DFT results

When Sn substituting for P (site 1 of 3) in Ga2Al6N5P3 (Cm) (1 in 9) is calculated with DFT-r2SCAN, the DOS near E$_{F}$ (about ±0.4 eV) is 0.110 states/eV per atom.
When IrNiCuAl$_{2}$Ga (I4mm) is calculated with DFT-PBEsol, the mean atomic volume is 12.8 Å3/atom.
We ran r2SCAN+rVV10 on the point defect Au$_\text{Pt}$ in PtN$_{2}$O$_{2}$ (R$\bar{3}$m) (substituted fraction x = 1/7) and found that its substitution energy is 2.74 eV.
We ran DFT-HSE06 on In$_{4}$Al$_{4}$AsP$_{5}$Sb$_{2}$ (P1) and found that its alloy formation enthalpy from the Cm parent compounds In$_{2}$Al$_{2}$P$_{3}$Sb and In$_{2}$Al$_{2}$As$_{3}$Sb is 5.246 meV per atom and its m$_{h}$* (harmonic average over directions) is 0.231 m_e.
We ran DFT-HSE06 on the point defect In$_\text{Hg}$ in AgHg$_{2}$GaSe$_{4}$ (I$\bar{4}$2m) (substituted fraction x = 1/8) (remark: doubtful: it includes the strain energy of another functional's geometry) and found that its substitution energy is -0.03 eV.
We ran DFT-HSE06 on the point defect Pb$_\text{Li}$ (6-fold site) in ordered Cs$_{0.4}$Li$_{0.6}$At (C2/m) (substituted fraction x = 1/9) and found that its cell length a is 17.21 Å, its length of lattice vector b is 4.873 Å, its c is 11.64 Å, its mean distance between the dopant and its 6 nearest neighbours is 3.541 Å and its lattice volume change on a per-atom basis is 2.581 %.
We ran DFT-PBEsol on the (010) surface of TiMoAl2 (Imm2) (10.5 Å film) and found that its surface energy is 2.02 J m-2.
We ran DFT-PBEsol on a (100)-oriented surface of Ca$_{2}$CuO$_{2}$Cl$_{2}$ (calcium copper oxychloride) (I4/mmm) (5.7 Å thick layer) and found that its surface energy is 0.95 J m-2.
When the point defect Bi$_\text{Sb}$ (site 2 of 2) in CaRhSb$_{2}$ (R3m) (substituted fraction x = 1/16) is calculated with DFT-r2SCAN (remark: doubtful: it includes the strain energy of another functional's geometry), the substitution energy is 0.43 eV.
When the neutral point defect Vac$_\text{O}$ in Ba$_{2}$HfFeO$_{6}$ (Fm$\bar{3}$m) (30-atom cell, chemical potentials of the pure elements) is calculated with r2SCAN+rVV10 (remark: doubtful: it includes the strain energy of another functional's geometry), the formation energy is 2.29 eV.
We ran DFT-HSE06 on Ge substituting for O in CuO (P42/mmc) (1 in 16) and found that its DOS near E$_{F}$ (about ±0.4 eV) is 0.320 states/eV per atom.
We ran WC on Hf$_{3}$ZnGa$_{3}$ (C2/m) (remark: doubtful: it includes the strain energy of another functional's geometry) and found that its formation enthalpy is -0.49 eV per atom.